First-principles data

## reduced-density amorphous InGaZnO$_{4}$ (ρ = 5.53 g cm⁻³), Zn atom (bonded to 3 O; to 4 O without the defect; 3.23 Å from the defect) at an O vacancy holding one H (charge +1; as H on metal; the missing O was bonded to 2 In and 1 Ga; nearest metals In at 2.0 Å, In at 2.2 Å, Ga at 2.9 Å, Ga at 3.1 Å and Zn at 3.2 Å)
LAK on r2SCAN geometries results
remark: such values missed their lab check; a learned potential made the glass
⁶⁷Zn NMR quadrupolar coupling parameter C_Q: 49.8 MHz

## amorphous In-Ga-Zn oxide (In:Ga:Zn = 1:1:2), Zn atom (bonded to 3 O; 3.37 Å from the defect) at an O vacancy holding one H (charge +1; as H on metal; the missing O was bonded to 2 Ga and 1 Zn; nearest metals Ga at 1.7 Å, Ga at 1.9 Å, Zn at 2.0 Å, In at 3.2 Å and Zn at 3.4 Å)
r²SCAN results
remark: such values missed their lab check; a learned potential made the glass; the sign means little, as η is near 1
⁶⁷Zn NMR quadrupolar coupling parameter C_Q: 47.9 MHz
η (EFG): 0.93

## amorphous In-Zn oxide (In:Zn = 1:3), Zn atom (bonded to 4 O; 2.31 Å from the defect) at interstitial H (charge -1; as a hydroxyl; nearest metals Zn at 2.3 Å, Zn at 2.4 Å, In at 2.7 Å, Zn at 2.7 Å and Zn at 2.8 Å)
r²SCAN results
remark: such values missed their lab check; a learned potential made the glass; it may ionize in a larger cell; metals trap two of the electrons, and in HSE06 such forms are almost never as stable as charge +1
⁶⁷Zn NMR quadrupolar coupling parameter C_Q: -14.6 MHz
η (EFG): 0.72

## a-In–Ga–Zn–O with cation ratio In:Ga:Zn = 1:3:2, Zn atom (bonded to 4 O; 3.36 Å from the defect) at an O vacancy holding one H (charge -1; as H on metal; the missing O was bonded to 1 In and 2 Ga; nearest metals Ga at 1.5 Å, Ga at 1.7 Å, In at 2.7 Å, Zn at 3.1 Å and In at 3.5 Å)
HSE06 on r2SCAN geometries results
remark: such values missed their lab check; a learned potential made the glass; metals trap two of the electrons, and in HSE06 such forms are almost never as stable as charge +1
⁶⁷Zn NMR quadrupolar coupling parameter C_Q: 51.8 MHz